Calculations on a (1 0 0) slab of KNi$_{2}$Sb$_{2}$P$_{2}$ (Immm) (film thickness 15.7 Å) with MACE-MPA-0 (machine-learned potential) yield a surface energy of 0.57 J/m^2.

With PBEsol, we obtain for the (10-11) surface of MgHfO3 (R-3) (4.4 Å film) a surface energy of 0.91 J/m^2.

With PBEsol, we obtain for a (1 0 0) slab of Mg$_{3}$WRh$_{4}$ (I4/mmm) (film thickness 10.9 Å) a surface energy of 1.95 J/m^2.

Calculations on the (010) surface of Ta5Rh (Cmmm) (13.6 Å film) with PET-MAD-S 1.6 (machine-learned potential) yield a surface energy of 2.93 J/m^2.

Calculations on a (1 0 0) slab of RuCo$_{2}$Cu (I$\bar{4}$m2) (film thickness 7.0 Å) with rMS-RPBEl (remark: doubtful: it includes the strain energy of another functional's geometry) yield a surface energy of 2.24 J/m^2.

With PET-OMat-S (machine-learned potential), we obtain for the (110) surface of HfZr2Zn3 (P4/mmm) (9.3 Å film) a surface energy of 1.57 J/m^2.

With LDA, we obtain for a (1 1 0) slab of TiAgCuAl (P4mm) (film thickness 4.0 Å) (remark: doubtful: it includes the strain energy of another functional's geometry) a surface energy of 1.95 J/m^2.

Calculations on the (100) surface of MgZnO2 (P4/nmm) (4.5 Å film) with SevenNet-0 (machine-learned potential) yield a surface energy of 1.97 J/m^2.

Calculations on a (1 1 0) slab of AuNiSb (F$\bar{4}$3m) (film thickness 10.6 Å) with MS-B86bl (remark: doubtful: it includes the strain energy of another functional's geometry) yield a surface energy of 0.92 J/m^2.

With HSE06, we obtain for the (100) surface of Rh3Sn4 (C2/m) (18.8 Å film) (remark: doubtful: it includes the strain energy of another functional's geometry) a surface energy of 1.53 J/m^2.

Calculations on a (1 0 0) slab of SrCa$_{2}$Zn$_{2}$ (I4/mmm) (film thickness 9.8 Å) with HSE06 (remark: doubtful: it includes the strain energy of another functional's geometry) yield a surface energy of 0.47 J/m^2.

Calculations on a (1 0 0) slab of Ba$_{4}$LaO$_{5}$ (I4) (film thickness 12.8 Å) with HSE06 (remark: doubtful: it includes the strain energy of another functional's geometry) yield a surface energy of 0.42 J/m^2.

With PBEsol, we obtain for a (0 1 0) slab of SrCa$_{5}$Se$_{6}$ (C2/m) (film thickness 6.3 Å) a surface energy of 0.95 J/m^2.

With HSE06, we obtain for a (1 0 0) slab of PbSnS$_{2}$ (Pmmn) (film thickness 8.2 Å) (remark: doubtful: it includes the strain energy of another functional's geometry) a surface energy of 0.09 J/m^2.

Calculations on a (0 1 0) slab of In$_{2}$AlNP$_{2}$ (Imm2) (film thickness 3.9 Å) with r2SCAN+D3(BJ) yield a surface energy of 0.83 J/m^2.

With LDA, we obtain for a (1 0 0) slab of Fe$_{5}$Ir (Cmmm) (film thickness 8.1 Å) (remark: doubtful: it includes the strain energy of another functional's geometry) a surface energy of 2.94 J/m^2.

With SevenNet-l3i5 (machine-learned potential), we obtain for a (0 0 1) slab of lacunar spinel Ti$_{4}$GaS$_{8}$ (film thickness 9.8 Å) a surface energy of 0.21 J/m^2.

With EAM (force field), we obtain for a (0 0 1) slab of Fe$_{2}$Co$_{3}$Pt$_{4}$ (C2/m) (film thickness 15.0 Å) a surface energy of 2.64 J/m^2.

Calculations on a (0 0 1) slab of CdZrF$_{6}$ (Fm$\bar{3}$m) (film thickness 16.9 Å) with GAM (remark: doubtful: it includes the strain energy of another functional's geometry) yield a surface energy of 0.27 J/m^2.

Calculations on a (0 1 0) slab of La$_{2}$AgF$_{8}$ (C2/m) (film thickness 11.3 Å) with r2SCAN+SOC (remark: doubtful: it includes the strain energy of another functional's geometry) yield a surface energy of 0.46 J/m^2.

With LDA, we obtain for a (1 0 0) slab of Rb$_{2}$PdSe$_{2}$ (Immm) (film thickness 7.6 Å) (remark: doubtful: it includes the strain energy of another functional's geometry) a surface energy of 0.82 J/m^2.

With PBEsol, we obtain for the (101) surface of Mg5Sc4 (I4/mmm) (8.4 Å film) a surface energy of 1.26 J/m^2.

Calculations on a (1 0 0) slab of AlBiO$_{4}$ (Cmmm) (film thickness 6.5 Å) with PBEsol yield a surface energy of 1.28 J/m^2.

With optB88-vdW, we obtain for a (1 1 0) slab of rock-salt GaN (Fm$\bar{3}$m) (film thickness 7.5 Å) (remark: doubtful: it includes the strain energy of another functional's geometry) a surface energy of 1.90 J/m^2.